Simulation summary

r²SCAN predicts that In substituting for Al (site 1 of 2) in GaAl5P6 in P31m (1 in 15) has a lattice parameter a of 6.717 Å, a unit cell dimension c of 6.380 Å, a ⟨dNN⟩ (dopant site, 4-fold coordination) of 2.516 Å and a per-atom volume change ΔV/V0 of 1.234 %.